Calculated properties

Cd2SnSiP4 (space group I-4, tetragonal) was studied in r²SCAN, where its atomic volume equals 23.3 Å³/atom.